Calculated properties

gaseous NbCl4(OiPr), name: tetrachloro(isopropoxo)niobium
functional: binary-encounter-Bethe (BEB) theory on G0W0 levels//ωB97X-D3(BJ)
remark: not checked against measurements
k_iz (Maxwellian, T_e = 2 eV): 4.9e-16 m³/s
k_iz (Maxwellian, T_e = 3 eV): 4.8e-15 m³/s
k_iz (Maxwellian, T_e = 5 eV): 3.5e-14 m³/s
k_iz (Maxwellian, T_e = 10 eV): 1.9e-13 m³/s

reaction Al(N(CH3)2)(CH3O)* → Al(N(CH3)2)* + CH3O* on Al-terminated D023-ZrAl3(110)
functional: r2SCAN+rVV10//rev-vdW-DF2
remark: this method puts whole depositions too far uphill
energy of reaction with all species adsorbed separately: 0.08 eV